DFT results

Calculations on the neutral indium vacancy in InCl [Cmcm, #63] (24-atom cell, In-rich growth conditions) with DFT-PBE (remark: doubtful: it includes the strain energy of another functional's geometry) yield an E_form of 0.6 eV.
With DFT (r2SCAN), we obtain for neutral antisite germanium on the lead sublattice (site 2 of 3) in Pb₃GeSi₃C₅ [P3m1, #156] (36-site supercell, all Δμ = 0 relative to the elemental phases) (remark: doubtful: it includes the strain energy of another functional's geometry) an E_form of -2.3 eV.
Calculations on the neutral oxygen vacancy (site 3 of 3) in Mg₄H₂O₅ [P-3m1, #164] (44-site supercell, all Δμ = 0 relative to the elemental phases) with LAK (remark: doubtful: it includes the strain energy of another functional's geometry) yield an E_form of 7.4 eV.
With DFT-PBEsol, we obtain for the neutral nitrogen vacancy (site 2 of 2) in beta-Si₃N₄ (28-atom cell, Si-rich growth conditions) an E_form of 3.6 eV.
With BLYP, we obtain for a neutral N vacancy (site 3 of 4) in Ge3N4 [P31c] (28-atom cell, Ge-rich) (remark: doubtful: it includes the strain energy of another functional's geometry) an E_form of 2.2 eV.
With DFT-PBEsol, we obtain for a neutral In vacancy (site 1 of 6) in In2PAs [Pmm2] (24-atom cell, from the pure elements) an E_form of 3.8 eV.
With WC, we obtain for a neutral copper interstitial defect in NaSb₃F₁₀ [P6₃, #173] (28-site supercell, all Δμ = 0 relative to the elemental phases) (remark: doubtful: it includes the strain energy of another functional's geometry) an E_form of 2.7 eV.
With PET-MAD-S 1.6 (machine-learned potential), we obtain for a neutral hydrogen interstitial defect in ordered Sn₀.₂Si₀.₈C [P3m1, #156] (40-site supercell, all Δμ = 0 relative to the elemental phases) an E_form of 1.2 eV.